DFT results

## zinc-blende SiC, magnesium-for-carbon substitution (Mg_C), neutral, Mg relaxed off the site, like an interstitial beside a vacancy, 1e20 defects/cm³
PBEsol (partly with r2SCAN force constants) + T-matrix and Boltzmann transport results
remark: the same calculation in r2SCAN missed its lab check; from a small supercell, whose images affect the defect strongly
mean phonon-defect scattering rate at 2 THz (force-constant perturbation only): 1.7 ns⁻¹
mean phonon-defect scattering rate at 3 THz (force-constant perturbation only): 17 ns⁻¹
mean phonon-defect scattering rate at 4 THz (force-constant perturbation only): 250 ns⁻¹
mean phonon-defect scattering rate at 6 THz (force-constant perturbation only): 130 ns⁻¹
mean phonon-defect scattering rate at 8 THz (force-constant perturbation only): 210 ns⁻¹
mean phonon-defect scattering rate at 12 THz (force-constant perturbation only): 220 ns⁻¹

## α-Ga₂O₃, phosphorus-for-oxygen substitution (P_O), charge +5, P relaxed off the site, like an interstitial beside a vacancy, no free-carrier scattering, 1e20 defects/cm³
HSE06 (partly with r2SCAN force constants) + T-matrix and Boltzmann transport results
remark: the same calculation in r2SCAN missed its lab check on dopants that give free carriers; the defect's scattering is probably a little low
mean phonon-defect scattering rate at 1.5 THz (force-constant perturbation only): 29 ns⁻¹
mean phonon-defect scattering rate at 2 THz (force-constant perturbation only): 110 ns⁻¹
mean phonon-defect scattering rate at 3 THz (force-constant perturbation only): 400 ns⁻¹
mean phonon-defect scattering rate at 4 THz (force-constant perturbation only): 260 ns⁻¹
mean phonon-defect scattering rate at 6 THz (force-constant perturbation only): 260 ns⁻¹
mean phonon-defect scattering rate at 8 THz (force-constant perturbation only): 280 ns⁻¹

## rhombohedral GaInZnO₄ (#160), arsenic-for-indium substitution (As_In), ordered model, charge +2, no free-carrier scattering, 1e20 defects/cm³
PBEsol (partly with r2SCAN force constants) + T-matrix and Boltzmann transport results
remark: the same calculation in r2SCAN missed its lab check on dopants that give free carriers; the defect's scattering is probably a little low; the real, disordered material conducts heat much less well
mean phonon-defect scattering rate at 0.5 THz (force-constant perturbation only): 0.023 ns⁻¹
mean phonon-defect scattering rate at 1 THz (force-constant perturbation only): 0.34 ns⁻¹
mean phonon-defect scattering rate at 1.5 THz (force-constant perturbation only): 1.7 ns⁻¹
mean phonon-defect scattering rate at 2 THz (force-constant perturbation only): 6.6 ns⁻¹

## zinc-blende Ge₀.₅Si₀.₅ (#216), silver-for-germanium substitution (Ag_Ge), ordered model, charge -1, no free-carrier scattering, 1e20 defects/cm³
HSE06 (partly with r2SCAN force constants) + T-matrix and Boltzmann transport results
remark: the same calculation in r2SCAN missed its lab check on dopants that give free carriers; rough, as its electronic state depends on the k-points; the real, disordered material conducts heat much less well; the force constants are rough
mean phonon-defect scattering rate at 0.5 THz (force-constant perturbation only): 0.17 ns⁻¹
mean phonon-defect scattering rate at 1 THz (force-constant perturbation only): 4.0 ns⁻¹
mean phonon-defect scattering rate at 1.5 THz (force-constant perturbation only): 52 ns⁻¹
mean phonon-defect scattering rate at 2 THz (force-constant perturbation only): 250 ns⁻¹
mean phonon-defect scattering rate at 3 THz (force-constant perturbation only): 96 ns⁻¹
mean phonon-defect scattering rate at 4 THz (force-constant perturbation only): 74 ns⁻¹

## zinc-blende BP, lanthanum-for-boron substitution (La_B), charge +1, 1 unpaired electron, La relaxed off the site, no free-carrier scattering, 1e20 defects/cm³
r2SCAN + T-matrix and Boltzmann transport results
remark: this method missed its lab check on dopants that give free carriers; leaves out scattering by the defect's spin or reorientation; rough, as its electronic state depends on the k-points; rough, as an atom is too loosely held to be harmonic
mean phonon-defect scattering rate at 1.5 THz (force-constant perturbation only): 0.51 ns⁻¹
mean phonon-defect scattering rate at 2 THz (force-constant perturbation only): 2.4 ns⁻¹
mean phonon-defect scattering rate at 3 THz (force-constant perturbation only): 140 ns⁻¹
mean phonon-defect scattering rate at 4 THz (force-constant perturbation only): 200 ns⁻¹
mean phonon-defect scattering rate at 6 THz (force-constant perturbation only): 160 ns⁻¹
mean phonon-defect scattering rate at 8 THz (force-constant perturbation only): 170 ns⁻¹

## wurtzite ZnO (P63mc), interstitial N, charge +1, 2 unpaired electrons, no free-carrier scattering, 1e20 defects/cm³
PBEsol (partly with r2SCAN force constants) + T-matrix and Boltzmann transport results
remark: the same calculation in r2SCAN missed its lab check on dopants that give free carriers; the defect's scattering is probably a little low; leaves out scattering by the defect's spin or reorientation; from a small supercell, whose images affect the defect strongly
mean phonon-defect scattering rate at 1.5 THz (force-constant perturbation only): 1.6 ns⁻¹
mean phonon-defect scattering rate at 2 THz (force-constant perturbation only): 9.2 ns⁻¹
mean phonon-defect scattering rate at 3 THz (force-constant perturbation only): 46 ns⁻¹
mean phonon-defect scattering rate at 4 THz (force-constant perturbation only): 40 ns⁻¹

## AlN, ruthenium-for-aluminum substitution (Ru_Al), charge -2, 3 unpaired electrons, no free-carrier scattering, 1e20 defects/cm³
PBEsol (partly with r2SCAN force constants) + T-matrix and Boltzmann transport results
remark: the same calculation in r2SCAN missed its lab check on dopants that give free carriers; the defect's scattering is probably a little low; leaves out scattering by the defect's spin or reorientation
mean phonon-defect scattering rate at 2 THz (force-constant perturbation only): 0.94 ns⁻¹
mean phonon-defect scattering rate at 3 THz (force-constant perturbation only): 5.7 ns⁻¹
mean phonon-defect scattering rate at 4 THz (force-constant perturbation only): 39 ns⁻¹
mean phonon-defect scattering rate at 6 THz (force-constant perturbation only): 180 ns⁻¹
mean phonon-defect scattering rate at 8 THz (force-constant perturbation only): 150 ns⁻¹
mean phonon-defect scattering rate at 12 THz (force-constant perturbation only): 150 ns⁻¹